- cubic Mn2CoIn in #216, -0.5% biaxial strain in the (111) plane: optPBE-vdW (remark: not the ground state) density of states within about 0.2 eV of the Fermi energy 0.749 states/eV per atom, Fermi velocity averaged over the Fermi surface 2.971 10⁵ m/s, spin polarization ratio near the Fermi energy -32.92 %, largest on-site spin moment 3.404 μ_B, E_strained − E_unstrained 0.582 meV/atom, mean in-plane stress σ_∥ (positive = tensile) -1.014 GPa
- monoclinic La2Rh2Ag in #10, +1.2% biaxial strain in the (001) plane: DFT-r2SCAN density of states within about 0.2 eV of the Fermi energy 0.550 states/eV per atom, E_strained − E_unstrained 3.448 meV/atom, mean in-plane stress σ_∥ (positive = tensile) 1.647 GPa
- tetragonal ordered AlP0.25As0.75 in #115: DFT-PBEsol n_avg (long-wavelength limit, mean over directions) 3.031
- tetragonal zinc orthostannate (Zn2SnO4) in #121: rSCAN (remark: doubtful: it includes the strain energy of another functional's geometry) ΔE_f -1.6 eV/atom
- NaIn2I3 in Immm: DFT-PBEsol electron band mass 0.34 m₀
- trigonal TiW3S5Te3 in #156: GAM density of states within about 0.4 eV of the Fermi energy 0.315 states/eV per atom
- rhombohedral ordered In0.75Ga0.25P0.75Sb0.25 in #160, +1.5% uniaxial strain along [1-100]: DFT-r2SCAN (remark: without LO-TO splitting) highest phonon wavenumber at q = 0 (without LO–TO splitting) 350 1/cm
- ScNbSi in P4/nmm: DFT-HSE06 average volume per atom 18 Å³/atom
- tetragonal Ni2AuGa in #123: HSE12s lowest optical phonon frequency at Γ (imaginary shown as negative) 92.57 1/cm
- NaBa2AgBr6 in R3, at 2 GPa: MN15-L calculated VBM–CBM gap 3.6 eV
- orthorhombic magnesium tin nitride (MgSnN2) in #33: DFT-PBEsol average volume per atom 14 Å³/atom
- tetragonal Ta3CrMo2 in #123: PET-OMat-S (machine-learned potential) incompressibility 218 GPa